Calculated properties

Q: What does SevenNet-l3i5 (machine-learned potential) give for Ag1 O4 Tc1 (001) [I41/a, no. 88] (11.1 Å film)?
A: The E_surf is 0.10 J/m2.

Task: estimate the DFT (PBEsol) result for Al1 Ga1 Sb2 (11-20) [R3m, no. 160] (4.4 Å film) (remark: doubtful: it includes the strain energy of another functional's geometry).
Answer: E_surf 0.50 J/m2

Q: What does DFT (PBE) give for cotunnite-type CaF2 (010) (7.3 Å film)?
A: The E_surf is 0.47 J/m2.
Experiment gives CaF2 (phase not stated) a surface energy of 0.45 J/m² (78 K).

Q: What does DFT (PBE) give for the (11-20) surface of TaSiC2 [R3m] (6.4 Å film) (remark: doubtful: it includes the strain energy of another functional's geometry)?
A: The E_surf is 1.97 J/m2.

Task: estimate the DFT (PBEsol) result for ferroelectric LiTaO3 (11-20) (7.7 Å film).
Answer: E_surf 1.45 J/m2

Task: estimate the DFT (PBE) result for the (110) surface of GeSiO4 [C2221] (5.1 Å film).
Answer: E_surf 0.53 J/m2

Task: estimate the PET-OMat-S (machine-learned potential) result for N3 Ti2 Zr1 (100) [C2/m, no. 12] (6.5 Å film).
Answer: E_surf 0.94 J/m2

Task: estimate the DFT (PBEsol) result for the (010) surface of PbSn3O8 [Cmmm] (10.3 Å film).
Answer: E_surf 1.01 J/m2

Task: estimate the PET-OMat-S (machine-learned potential) result for the (100) surface of YFe2B2 [I4/mmm] (7.2 Å film).
Answer: E_surf 2.32 J/m2

Task: estimate the DFT (PBE) result for Hf4 N5 Zr1 (010) [Immm, no. 71] (6.8 Å film).
Answer: E_surf 1.44 J/m2

Task: estimate the PBE+D3(BJ) result for Au1 Cu3 Sn4 (10-10) [P-3m1, no. 164] (11.0 Å film) (remark: doubtful: it includes the strain energy of another functional's geometry).
Answer: E_surf 1.09 J/m2

Q: What does MEAM (force field) give for Fe (001) [Fm-3m, no. 225] (5.1 Å film)?
A: The E_surf is 2.36 J/m2.
Measurements on Fe (δ, Im-3m) find a mean surface energy of 1.91 J/m² (at melting point, in argon, zero creep).

Task: estimate the DFT (PBEsol) result for I1 N1 Sr2 (11-20) [R-3m, no. 166] (5.9 Å film).
Answer: E_surf 0.64 J/m2

Task: estimate the PET-OMAD-S (machine-learned potential) result for rock-salt MgSe (001) [Fm-3m, no. 225] (16.3 Å film).
Answer: E_surf 0.37 J/m2

Q: What does DFT (PBEsol) give for the (10-10) surface of Pt2Si [P-62m] (5.6 Å film)?
A: The E_surf is 1.86 J/m2.

Q: What does DFT (PBEsol) give for Ge1 Ni2 Si1 (110) [Pmm2, no. 25] (6.9 Å film) (remark: doubtful: it includes the strain energy of another functional's geometry)?
A: The E_surf is 1.19 J/m2.

Task: estimate the PW91 result for Ag3 Pt1 (111) [Pm-3m, no. 221] (4.6 Å film) (remark: doubtful: it includes the strain energy of another functional's geometry).
Answer: E_surf 0.90 J/m2

Task: estimate the r2SCAN+D3(BJ) result for Al1 As1 B1 Sb1 (11-20) [R3m, no. 160] (5.8 Å film) (remark: doubtful: it includes the strain energy of another functional's geometry).
Answer: E_surf 1.08 J/m2

Q: What does r2SCAN meta-GGA give for A-Gd2O3 (0001) (17.5 Å film) (remark: doubtful: it includes the strain energy of another functional's geometry)?
A: The E_surf is 0.88 J/m2.

Q: What does PET-MAD-S 1.6 (machine-learned potential) give for Cd1 Mg1 Se2 (11-20) [R3m, no. 160] (10.8 Å film)?
A: The E_surf is 0.46 J/m2.

Q: What does rSCAN give for F6 Li2 Pt1 (001) [P42/mnm, no. 136] (18.3 Å film) (remark: doubtful: it includes the strain energy of another functional's geometry)?
A: The E_surf is 0.39 J/m2.

Task: estimate the DFT (PBE) result for rock-salt ScN (001) (6.7 Å film) (remark: doubtful: it includes the strain energy of another functional's geometry).
Answer: E_surf 1.23 J/m2

Q: What does DFT (PBEsol) give for the (11-20) surface of WMoN2 [P3m1] (8.8 Å film) (remark: doubtful: it includes the strain energy of another functional's geometry)?
A: The E_surf is 1.58 J/m2.

Task: estimate the DFT (PBE) result for Au1 Cu1 Sn2 (10-10) [P-3m1, no. 164] (14.9 Å film).
Answer: E_surf 0.61 J/m2